Ga4HCl6 (Pmn2_1) by r2SCAN+rVV10 -> energy offset between the first and second valence bands 0.00 eV
Co2VS3 (P2_1/m) by r2SCAN+rVV10 -> electron mass parallel to the b-axis 2.2 m0, me* along [101] 10 m0
C10H15AuClOP (P-1) by r2SCAN+rVV10 -> conduction-band density-of-states effective mass 9.5 m0, electron effective density of states (Nc) at 300 K 7.4e+20 cm⁻³, ΔE to next CB 0.00 eV, hole effective mass mp* 3.5 m0, valence band DOS mass 7.1 m0, Nv at 300 K 4.8e+20 cm⁻³
Y3Pd20Ge6 (Fm-3m) by DFT-r2SCAN -> 4d-projected local density of states at the Fermi level per eV per yttrium atom 0.41, 4d-projected local density of states at the Fermi level per eV per palladium atom 0.22, 4s-projected local density of states at the Fermi level per eV per germanium atom 0.030, 4p-projected local density of states at the Fermi level per eV per germanium atom 0.48
MoO3 (Pc) by r2SCAN+rVV10 -> average volume of molybdenum atoms by Bader partitioning 9.4 Å3, average volume of oxygen atoms by Bader partitioning 13.8 Å3
La2ScZnO (P4/mmm) by DFT-r2SCAN -> La magnetic moment 0.07 μ_B, Sc magnetic moment 0.16 μ_B
CeNiNpO6 (P-31c) by r2SCAN+U -> average volume of cerium atoms by Bader partitioning 16.1 Å3, average volume of nickel atoms by Bader partitioning 8.7 Å3, average volume of neptunium atoms by Bader partitioning 13.7 Å3, average volume of oxygen atoms by Bader partitioning 13.7 Å3
LaRhBi (Pnma) by DFT-r2SCAN -> σ_abs/V for a small spherical nanoparticle in water at λ = 400–700 nm 12 μm²/μm³, σ_abs/V for a small spherical nanoparticle in water at λ = 700–1350 nm 6.7 μm²/μm³